DFT results

With vdW-DF2, we obtain for Zr(NEtMe)4 adsorbed on bare Co(0001) (coverage 0.68 per nm², intact) a shortest bond from adsorbate N to surface Co of 2.17 Å.